crystal & symmetry & case & functional & mean density of states in a window of roughly ±0.4 eV centred on EF [states/eV per atom] \\
\hline
Ru4IrNiAl6 & P4mm & neutral Ru vacancy (site 3 of 4), 48-atom cell & r2SCAN+SOC & 0.491 \\